First-principles data

We ran PET-MAD-S 1.6 (machine-learned potential) on BaSrW₂O₈ in I4̄m2 and found that its arithmetic mean of the Voigt and Reuss shear moduli is 22.77 GPa, its E_Hill is 60.85 GPa, its single-crystal elastic constant C11 is 115.0 GPa, its single-crystal elastic constant C12 is 26.32 GPa, its single-crystal elastic constant C13 is 34.67 GPa and its single-crystal elastic constant C33 is 140.6 GPa.
When MgNi₂Al in P4/mmm is calculated with MACE-MPA-0 (machine-learned potential), the arithmetic mean of the Voigt and Reuss shear moduli is 52.25 GPa, the E_Hill is 135.7 GPa, the single-crystal elastic constant C11 is 152.4 GPa, the single-crystal elastic constant C12 is 91.98 GPa, the single-crystal elastic constant C13 is 96.58 GPa and the single-crystal elastic constant C33 is 134.9 GPa.
When LaTiPt2Zn in I-4m2 is calculated with SevenNet-l3i5 (machine-learned potential), the arithmetic mean of the Voigt and Reuss shear moduli is 17.22 GPa, the E_Hill is 49.05 GPa, the single-crystal elastic constant C11 is 117.5 GPa, the single-crystal elastic constant C12 is 98.33 GPa, the single-crystal elastic constant C13 is 98.76 GPa and the single-crystal elastic constant C33 is 157.3 GPa.
When BeZn₅S₄Te₂ in Cm is calculated with PET-MAD-S 1.6 (machine-learned potential), the arithmetic mean of the Voigt and Reuss shear moduli is 31.78 GPa, the E_Hill is 82.08 GPa, the polycrystalline Poisson's ratio ν (Hill average) is 0.291, the longitudinal wave velocity of the polycrystalline aggregate is 4.822 km/s, the transverse acoustic velocity vT in polycrystalline form is 2.617 km/s and the θD from elastic constants is 312.9 K.
When HfTaNb₂C₂ in P3m1 is calculated with PET-OMAD-S (machine-learned potential), the arithmetic mean of the Voigt and Reuss shear moduli is 71.82 GPa, the E_Hill is 190.4 GPa, the single-crystal elastic constant C11 is 345.1 GPa, the single-crystal elastic constant C12 is 94.83 GPa, the single-crystal elastic constant C13 is 106.5 GPa and the single-crystal elastic constant C33 is 329.9 GPa.
We ran PET-OMAD-S (machine-learned potential) on Ga₂AlAsTe₃ in Cm and found that its arithmetic mean of the Voigt and Reuss shear moduli is 24.06 GPa, its E_Hill is 59.64 GPa, its polycrystalline Poisson's ratio ν (Hill average) is 0.239, its longitudinal wave velocity of the polycrystalline aggregate is 3.649 km/s, its transverse acoustic velocity vT in polycrystalline form is 2.136 km/s and its θD from elastic constants is 232.0 K.
When Ga₂TaNbO₈ in P2 is calculated with SevenNet-0+D3(BJ) (machine-learned potential), the arithmetic mean of the Voigt and Reuss shear moduli is 73.57 GPa, the E_Hill is 195.4 GPa, the polycrystalline Poisson's ratio ν (Hill average) is 0.328, the longitudinal wave velocity of the polycrystalline aggregate is 6.441 km/s, the transverse acoustic velocity vT in polycrystalline form is 3.257 km/s and the θD from elastic constants is 491.8 K.
When lithium hexafluorotitanate in P3̄1m is calculated with PBEsol, the arithmetic mean of the Voigt and Reuss shear moduli is 40.91 GPa, the E_Hill is 101.1 GPa, the single-crystal elastic constant C11 is 107.4 GPa, the single-crystal elastic constant C12 is 31.52 GPa and the single-crystal elastic constant C13 is 42.45 GPa.
When In₃Ga₂Al₂As₇ in I4̄m2 is calculated with PET-MAD-S 1.6+D3(BJ) (machine-learned potential), the arithmetic mean of the Voigt and Reuss shear moduli is 33.46 GPa, the E_Hill is 85.46 GPa, the single-crystal elastic constant C11 is 114.8 GPa, the single-crystal elastic constant C12 is 27.06 GPa, the single-crystal elastic constant C13 is 49.00 GPa and the single-crystal elastic constant C33 is 95.22 GPa.
We ran PET-OMAD-S (machine-learned potential) on Mg₂Hg₂Se₃Te in R3m and found that its arithmetic mean of the Voigt and Reuss shear moduli is 12.52 GPa, its E_Hill is 34.30 GPa, its single-crystal elastic constant C11 is 65.98 GPa, its single-crystal elastic constant C12 is 36.83 GPa, its single-crystal elastic constant C13 is 29.99 GPa and its single-crystal elastic constant C33 is 69.09 GPa.
We ran PBEsol on CdInSbS in R3m and found that its arithmetic mean of the Voigt and Reuss shear moduli is 18.00 GPa, its E_Hill is 48.02 GPa, its single-crystal elastic constant C11 is 76.80 GPa, its single-crystal elastic constant C12 is 35.47 GPa, its single-crystal elastic constant C13 is 31.22 GPa and its single-crystal elastic constant C33 is 83.98 GPa.
We ran MACE-MPA-0 (machine-learned potential) on LaGdCo₆B₄ in P6/mmm and found that its arithmetic mean of the Voigt and Reuss shear moduli is 100.1 GPa, its E_Hill is 257.3 GPa, its single-crystal elastic constant C11 is 344.2 GPa, its single-crystal elastic constant C12 is 122.2 GPa, its single-crystal elastic constant C13 is 147.6 GPa and its single-crystal elastic constant C33 is 274.3 GPa.
When dihafnium sulfide in P6₃/mmc is calculated with PBEsol, the arithmetic mean of the Voigt and Reuss shear moduli is 81.60 GPa, the E_Hill is 206.2 GPa, the single-crystal elastic constant C11 is 217.9 GPa, the single-crystal elastic constant C12 is 91.44 GPa, the single-crystal elastic constant C13 is 102.3 GPa and the single-crystal elastic constant C33 is 294.3 GPa.
We ran PET-OMat-S (machine-learned potential) on Ba2CoAuN in P4/mmm and found that its arithmetic mean of the Voigt and Reuss shear moduli is 26.99 GPa, its E_Hill is 70.68 GPa, its single-crystal elastic constant C11 is 103.3 GPa, its single-crystal elastic constant C12 is 30.59 GPa, its single-crystal elastic constant C13 is 23.93 GPa and its single-crystal elastic constant C33 is 217.0 GPa.
We ran PBEsol on InGaPSb in P2221 and found that its arithmetic mean of the Voigt and Reuss shear moduli is 29.97 GPa, its E_Hill is 76.62 GPa, its polycrystalline Poisson's ratio ν (Hill average) is 0.278, its theoretical Vickers hardness (Hv, empirical model) is 4.526 GPa, its longitudinal wave velocity of the polycrystalline aggregate is 4.323 km/s and its transverse acoustic velocity vT in polycrystalline form is 2.397 km/s.
When Ba2BiI in R-3m is calculated with r²SCAN, the arithmetic mean of the Voigt and Reuss shear moduli is 12.04 GPa, the E_Hill is 30.26 GPa, the single-crystal elastic constant C11 is 40.23 GPa, the single-crystal elastic constant C12 is 12.79 GPa and the single-crystal elastic constant C13 is 14.17 GPa.
We ran PET-OMAD-S (machine-learned potential) on BeCuGaSe₃ in Cm and found that its arithmetic mean of the Voigt and Reuss shear moduli is 34.13 GPa, its E_Hill is 87.96 GPa, its polycrystalline Poisson's ratio ν (Hill average) is 0.289, its longitudinal wave velocity of the polycrystalline aggregate is 4.658 km/s, its transverse acoustic velocity vT in polycrystalline form is 2.538 km/s and its θD from elastic constants is 311.5 K.
We ran PET-OMAD-S (machine-learned potential) on NbZr5C6 in P-3m1 and found that its arithmetic mean of the Voigt and Reuss shear moduli is 152.2 GPa, its E_Hill is 374.0 GPa, its single-crystal elastic constant C11 is 421.4 GPa, its single-crystal elastic constant C12 is 120.5 GPa, its single-crystal elastic constant C13 is 145.1 GPa and its single-crystal elastic constant C33 is 404.0 GPa.
When Li₃Zr₃PdPt₂Ga₃ in Imm2 is calculated with PET-OMat-S+D3(BJ) (machine-learned potential), the arithmetic mean of the Voigt and Reuss shear moduli is 66.87 GPa, the E_Hill is 172.2 GPa, the frequency of the highest optical mode at Γ in the computed cell is 415.9 cm-1, the ΔE_mix vs. F4̄3m LiZrPtGa and F4̄3m LiZrPdGa is -0.213 meV per atom, the polycrystalline Poisson's ratio ν (Hill average) is 0.288 and the longitudinal wave velocity of the polycrystalline aggregate is 4.986 km/s.
We ran PET-OMAD-S (machine-learned potential) on Zn₄CdS₅ in I4̄m2 and found that its arithmetic mean of the Voigt and Reuss shear moduli is 29.21 GPa, its E_Hill is 77.23 GPa, its single-crystal elastic constant C11 is 119.3 GPa, its single-crystal elastic constant C12 is 35.67 GPa, its single-crystal elastic constant C13 is 60.54 GPa and its single-crystal elastic constant C33 is 98.37 GPa.
We ran PET-OMAD-S (machine-learned potential) on SrMg₂SnSi in I4mm and found that its arithmetic mean of the Voigt and Reuss shear moduli is 26.20 GPa, its E_Hill is 65.72 GPa, its single-crystal elastic constant C11 is 81.65 GPa, its single-crystal elastic constant C12 is 16.65 GPa, its single-crystal elastic constant C13 is 31.27 GPa and its single-crystal elastic constant C33 is 81.10 GPa.
We ran SevenNet-l3i5 (machine-learned potential) on Ta₂Ru₃Al in Cmmm (remark: doubtful: it relaxed to a cell whose proportions differ from the given one's by over 8%) and found that its arithmetic mean of the Voigt and Reuss shear moduli is 49.68 GPa, its E_Hill is 140.2 GPa, its polycrystalline Poisson's ratio ν (Hill average) is 0.411, its longitudinal wave velocity of the polycrystalline aggregate is 5.121 km/s, its transverse acoustic velocity vT in polycrystalline form is 1.990 km/s and its θD from elastic constants is 270.8 K.
We ran PET-OMat-S (machine-learned potential) on Mg₂TiRh₄In in P4/mmm and found that its arithmetic mean of the Voigt and Reuss shear moduli is 70.65 GPa, its E_Hill is 182.6 GPa, its single-crystal elastic constant C11 is 244.9 GPa, its single-crystal elastic constant C12 is 87.72 GPa, its single-crystal elastic constant C13 is 107.7 GPa and its single-crystal elastic constant C33 is 221.1 GPa.
We ran PBEsol on LuAgOSe in P4/nmm and found that its arithmetic mean of the Voigt and Reuss shear moduli is 38.76 GPa, its E_Hill is 101.7 GPa, its single-crystal elastic constant C11 is 166.3 GPa, its single-crystal elastic constant C12 is 79.39 GPa and its single-crystal elastic constant C13 is 55.57 GPa.